Simulation summary

1. PdMnSrAs2 (space group I-4m2): r2SCAN elastic constant C13 52.32 GPa, elastic constant C33 60.71 GPa, elastic constant C44 29.10 GPa, largest spin moment on one atom 3.989 μB, Poisson's ratio (Hill average) 0.316, longitudinal speed of sound in a polycrystal 3.886 km/s
2. Sn2Ge5C (space group P1): r2SCAN lattice constant a 3.974 Å, lattice constant b 6.805 Å, lattice constant c 6.970 Å, density 5.720 g/cm³, mean distance to the nearest neighbour 2.287 Å, mean distance from C to its 4 nearest neighbours 2.163 Å
3. Pb3S2Se (space group Immm), (001) surface, 12.7 Å film: SG4 (remark: doubtful: it includes the strain energy of another functional's geometry) surface energy 0.41 J/m2
4. hexagonal SnMn3, silicon on the tin site (SiSn), substitution level 1/6: SevenNet-0 (machine-learned potential) substitution energy -1.46 eV
5. Pd5Ba (space group P6/mmm): PBEsol density of states within about 0.4 eV of the Fermi level 0.865 states/eV per atom
6. Mo3Ni2N (space group P4132), S substituting for N, 1 in 4: r2SCAN density of states within about 0.4 eV of the Fermi level 0.649 states/eV per atom
7. Ru2CuAl3 (space group Pmma), (001) surface, 12.6 Å film: HSE06 work function 4.79 eV
8. Al2BNP2 (space group Cm): r2SCAN volume 13.9 Å³/atom
9. T′-lanthanum cuprate, niobium on the lanthanum site (NbLa), substitution level 1/10: PBEsol density of states within about 0.4 eV of the Fermi level 0.090 states/eV per atom
10. Sc6AsS5 (space group C2/m), (010) surface, 5.5 Å thick layer: BEEF-vdW (remark: doubtful: it includes the strain energy of another functional's geometry) surface energy 1.04 J/m2
11. NiPtW6 (space group P4/mmm), neutral platinum-on-tungsten antisite defect (PtW) (next to 4 Ni and 8 W), supercell size: 32 atoms: r2SCAN mean outward shift of the defect site's first shell of neighbours -0.026 Å, largest shift of a host atom 0.064 Å
12. AlB2-type MnB2 (space group P6/mmm), As substituting for Mn, 1 in 8: r2SCAN (remark: not the ground state) substitution energy 4.74 eV
13. In3MgLa4 (space group R-3m): PBEsol density of states within about 0.4 eV of the Fermi level 0.849 states/eV per atom
14. WSiC2 (space group R3m), (11-20) surface, 9.3 Å thick layer: r2SCAN work function 4.56 eV
15. CuNi5 (space group P4/mmm), (110) surface, 5.2 Å thick layer: HSE06 computed band gap 0.00 eV
16. NiCo2VSi5 (space group P3m1): SevenNet-0 (machine-learned potential) energy of formation -0.45 eV/atom
17. Ga3ZnPt4Y2 (space group C222): r2SCAN density of states within about 0.4 eV of the Fermi level 0.450 states/eV per atom
18. TiGeTe4 (space group Cmc2_1), isolated sheet, number of layers: 2: rVV10 computed smallest direct gap 0.381 eV
19. SnTi4C2P (space group P-6m2), (11-20) surface, 4.7 Å thick layer: r2SCAN surface energy 2.28 J/m2
20. Ag2K2GeSe4 (space group Fddd), (001) surface, 10.7 Å thick layer: MS0 electron affinity 3.01 eV
21. PtIrW2 (space group P4/mmm), (110) surface, 7.7 Å thick layer: r2SCAN mean distance to the nearest neighbour 2.643 Å, distance between the film's outermost nuclei 5.705 Å, shortest distance between two atoms 2.610 Å
22. La2NBi (space group P4/nmm), (100) surface, 9.5 Å film: PBEsol surface energy 0.85 J/m2
23. In6Ir4Ba (space group I-42m), (100) surface, 10.5 Å thick layer: r2SCAN work function 4.05 eV
24. Co5InAl4 (space group P4/mmm), (101) surface, 8.4 Å film: r2SCAN surface energy 2.18 J/m2
25. Ga2Mg5Ca (space group Immm), (100) surface, 10.1 Å thick layer: BEEF-vdW work function 3.59 eV
26. ferroelectric lithium niobate, sulfur on the oxygen site (SO), substitution level 1/24: r²SCAN+D3(BJ) (remark: doubtful: the cell isn't fully relaxed) substitution energy 4.16 eV
27. FeMnAs (space group F-43m), molybdenum on the manganese site (MoMn), substitution level 1/8: PBEsol+DMFT largest lasting moment of a d shell in the paramagnet 2.893 μB, largest instantaneous moment of a d shell 3.240 μB
28. Ir5W4Mg (space group P4/mmm), (110) surface, 3.9 Å thick layer: PBEsol work function 4.71 eV
29. Nb2Te (space group C2/m), S substituting for Te (site 2 of 2), 1 in 12: r2SCAN substitution energy -1.19 eV
30. Ni5Mn (space group P-62m), (10-10) surface, 3.7 Å thick layer: PBEsol surface energy 2.73 J/m2
31. Zn2Cd3S5 (space group Cm), indium on the cadmium site (InCd) (site 2 of 3), substitution level 1/9: r2SCAN substitution energy 1.09 eV
32. In5P3AsSb (space group Cm), neutral phosphorus monovacancy (VP) (site 2 of 3), 30-atom supercell, referenced to the pure elements: PBEsol defect formation energy 2.19 eV